formula	space group	method	result
Bi₅Ga₂O₁₂	C2/m, #12	DFT (r2SCAN)	volume 13.5 Å³/atom
IrMn₃Nb₂	P6₃/mmc, #194	DFT (r2SCAN)	largest atomic moment 3.05 μB; magnetisation 0.00 T; size of the spin polarisation at Fermi level 0.00 %; lead of parallel spins over the best other order -185 meV per magnetic atom
CuGa₇Sr₂	P4̄m2, #115	DFT (r2SCAN)	volume 20.2 Å³/atom
BaPt₂Sn₂	P2₁/m, #11	Eliashberg theory (on r2SCAN's linear response, with PBEsol's spin-orbit correction)	product of λ and the phonons' mean square energy 46.2 meV²; logarithmic mean energy of the phonons that couple in r2SCAN, with any correction for spin-orbit coupling 7.7 meV